Computed values

Cu<sub>6</sub>MgO<sub>8</sub> (space group Fm-3m) | r2SCAN | calculated bandgap energy: 0.00 eV
CaZnSn (space group P63mc) | r2SCAN | bulk modulus B: 52 GPa
full-Heusler Ni<sub>2</sub>MnSn | r²SCAN+DMFT at 600 K with a fixed double counting | magnetic-ion share of the DMFT DOS at the gap edge where that share is smaller (0 if gapless or if a wide band sets the gap): 0.00 %
YCrO3 (space group Pnma) | r2SCAN | volume per atom: 10.9 Å^3/atom
YCuSn<sub>2</sub> (space group P2<sub>1</sub>/m) | r2SCAN | calculated bandgap energy: 0.00 eV
ordered Sn<sub>0.5</sub>Ge<sub>0.5</sub>S<sub>2</sub> (space group I-4) | r2SCAN | calculated bandgap energy: 2.59 eV
LiBa<sub>2</sub>ZnFeN<sub>3</sub> (space group Cc), (11-1) facet | r2SCAN | E<sub>surf</sub>: 0.60 J m⁻²
BiTiRuO<sub>6</sub> (space group P312) | r2SCAN | bulk modulus B: 149 GPa
zinc blende CdS (space group F-43m) | AFQMC on cohesion (with the RPA's size correction) | E<sub>coh</sub> (AFQMC): 2.871 eV/atom | fraction of the cohesive energy due to electron correlation: 39 % [lab value: CdS (P63mc): cohesive energy 538 kJ/mol (heats of formation)]
TaRe (space group Pm-3m) | r2SCAN | bulk modulus B: 299 GPa
Br<sub>3</sub>Cl (space group P-1) | HSE06 | calculated bandgap energy: 2.78 eV
KI (space group Fm-3m) | r2SCAN | total magnetic moment per atom: 0.00 μ_B/atom
Ti5CuSb3 (space group P63/mcm) | PBEsol+DMFT at 600 K with a fixed double counting, paramagnetic | DMFT gap in the paramagnetic phase: 0.0 eV | mass enhancement m*/m from DFT+DMFT: 1.25 | DMFT Sommerfeld coefficient per mole of formula units: 14.5 mJ/(mol K²) | maximum DMFT instantaneous local moment √⟨m_z²⟩: 1.70 Bohr magnetons | largest dynamically screened local magnetic moment along a single axis in the paramagnetic phase (DMFT): 0.18 Bohr magnetons
Al2SnO4 (space group Ama2) | r²SCAN+rVV10 | total magnetic moment per atom: 0.00 μ_B/atom
HfWSi (space group Pnma), (210) facet | r2SCAN | E<sub>surf</sub>: 2.35 J m⁻²
Ti<sub>2</sub>MnFe<sub>3</sub> (space group P6<sub>3</sub>/mmc) | r2SCAN | shear modulus G: 84 GPa | Young's modulus: 205 GPa